## Si• with Ge, O and Si back bonds near the interface of HfO2/SiO2 on Si0.75Ge0.25(001) coherently strained to Si, 0.6 Å into the Si0.75Ge0.25 from interface 1, the upper (001) face of Si0.75Ge0.25 against SiO2, total charge -1, reaction: Si-H → bare Si + H in a nearby bond
DFT (r2SCAN) results
remark: one path at one site in one model; the bonds that change differ from those named; the same calculation in HSE06 missed its lab check
energy of the transition state relative to the neutral passivated site alone and an electron at the conduction edge of Si0.75Ge0.25: 2.59 eV
energy of the final state relative to the neutral passivated site alone and an electron at the conduction edge of Si0.75Ge0.25: 2.09 eV